1. Cu2Sb2S5, Cd substituting for Sb in a sheet, on 1 of 8 sublattice sites: r2SCAN+D3(BJ)-ATM (remark: doubtful: the cells may differ in a second way, such as a distortion that only some of them made, so their differences needn't come from the stated change) substitution energy 0.13 eV